| Compound | Symmetry | Functional | Remark | Mixing enthalpy with respect to Cmmm W2MoO9 and Cmmm W2MoS9 [meV/atom] |
|---|---|---|---|---|
| W2MoS8O | Cmmm, No. 65 | PBEsol | doubtful: the cell and its end members may not have kept one structure | 182.7 |